DFT results

niobium tantalum oxide (NbTa2O6) in #164
functional: WC
electronic density of states near the Fermi level (within about 0.2 eV): 0.546 states/eV per atom

Pb3SiO in #221
functional: PBEsol
remark: doubtful
electronic density of states near the Fermi level (within about 0.2 eV): 0.219 states/eV per atom

intermetallic AuGa3 in #225
functional: LDA
electronic density of states near the Fermi level (within about 0.2 eV): 0.321 states/eV per atom
⟨vF⟩: 11.16 10⁵ m/s

intermetallic La2FeNiGa4 in #38, +1.2% biaxial strain in the (001) plane
functional: vdW-DF-C09
electronic density of states near the Fermi level (within about 0.2 eV): 0.756 states/eV per atom
electron spin polarization in an energy window around EF: -7.82 %
maximum local spin moment: 2.006 μ_B

intermetallic LiZnSn2 in #164
functional: LAK
electronic density of states near the Fermi level (within about 0.2 eV): 0.289 states/eV per atom
⟨vF⟩: 10.13 10⁵ m/s

ordered Cs0.5Rb0.5 in #123, -3.6% biaxial strain in the (001) plane, other dimensions held
functional: AM05
electronic density of states near the Fermi level (within about 0.2 eV): 1.005 states/eV per atom
⟨vF⟩: 4.614 10⁵ m/s

A15 niobium-three-tin in #223
functional: PBEsol
electronic density of states near the Fermi level (within about 0.2 eV): 1.490 states/eV per atom

B2 CuPd, at 6 GPa
functional: revPBE
remark: doubtful
electronic density of states near the Fermi level (within about 0.2 eV): 0.649 states/eV per atom

MnFe2Pt in Pmm2
functional: PBE
electronic density of states near the Fermi level (within about 0.2 eV): 0.813 states/eV per atom
electron spin polarization in an energy window around EF: -15.12 %
maximum local spin moment: 3.335 μ_B

zirconium niobium titanium silicide (ZrNb2TiSi4) in #25
functional: MS2
remark: doubtful
electronic density of states near the Fermi level (within about 0.2 eV): 0.515 states/eV per atom

C15 Co2Hf, spins ferromagnetic
functional: PBEsol
electronic density of states near the Fermi level (within about 0.2 eV): 1.254 states/eV per atom
electron spin polarization in an energy window around EF: -44.80 %
maximum local spin moment: 0.778 μ_B

SbBN2 in P-6m2
functional: rev-vdW-DF2
electronic density of states near the Fermi level (within about 0.2 eV): 0.531 states/eV per atom
⟨vF⟩: 5.223 10⁵ m/s

B2 RuSc
functional: PBEsol
electronic density of states near the Fermi level (within about 0.2 eV): 0.943 states/eV per atom
⟨vF⟩: 5.135 10⁵ m/s

iron vanadium oxide (FeVO3) in #161, +3% biaxial strain in the (0001) plane, other dimensions held
functional: PBEsol
remark: doubtful
electronic density of states near the Fermi level (within about 0.2 eV): 0.643 states/eV per atom
electron spin polarization in an energy window around EF: -100 %
maximum local spin moment: 3.663 μ_B
strain energy: 24.24 meV atom⁻¹
mean biaxial stress (tension positive): 13.01 GPa

intermetallic LaZn in #221
functional: LDA
electronic density of states near the Fermi level (within about 0.2 eV): 0.983 states/eV per atom
⟨vF⟩: 4.495 10⁵ m/s

HfTi2NbN4 in P4mm, -1.5% biaxial strain in the (100) plane
functional: PBEsol
electronic density of states near the Fermi level (within about 0.2 eV): 0.388 states/eV per atom
strain energy: 8.608 meV atom⁻¹
mean biaxial stress (tension positive): -8.910 GPa